formula; system; functional; remark; ETS relative to the separated reactants [eV]; activation energy from the adsorbed state [eV]; ΔE, separated reactants → adsorbed products [eV]; overall reaction energy, separated reactants to separated products [eV]
amorphous SiO2 with 4.1 OH per 100 Å² of surface; "reaction O-H* + MoF6 → O-MoF5* + HF at a full inhibitor layer of (dimethylamino)trimethylsilane (bound by SiMe3(NMe2) + H* → SiC3H9* + C2H7N; 2.8 per nm²), less one molecule per cell,, cell footprint 1.45 nm²"; r2SCAN+rVV10; "not checked against measurements; one patch of a glass that a learned potential made; the slab has a lower form"; 0.52; 0.93; -0.17; 0.18